Task: estimate the r2SCAN result for an O atom (bonded to 2 In and 2 Zn; 3.93 Å from the defect) at an O vacancy (charge +2; the missing O was bonded to 2 Ga and 1 Zn; nearest metals Zn at 1.6 Å, Ga at 2.3 Å, Ga at 2.3 Å, Ga at 2.6 Å and Ga at 3.2 Å) in a-InGaZnO4 (remark: not checked against measurements; a learned potential made the glass; without the cell's charged background, about 0.2 eV higher per unit of positive charge; with the core hole its sign may differ).
Answer: ΔE_B(O 1s, initial state) with respect to the pristine-film O average 0.13 eV and initial-state contribution to the O 1s binding energy shift, referenced to the same atom with no defect present -0.08 eV